Computed values

Q: What does HSE06 give for T′-CuNd2O4 in I4/mmm, no. 139 (remark: 4f levels left out)?
A: The theoretical band-gap energy is 2.34 eV.

Task: estimate the r²SCAN+rVV10 result for triclinic HfCr2O8 in P-1, no. 2.
Answer: magnetization M 0.00 Bohr magnetons per atom